{"compound": "CsSeCN", "space_group": "Pnma", "method": "r2SCAN+rVV10", "mean on site force constant (Cs) [N/m]": 30, "mean on site force constant (C) [N/m]": 703, "mean on site force constant (N) [N/m]": 572, "mean on site force constant (Se) [N/m]": 162}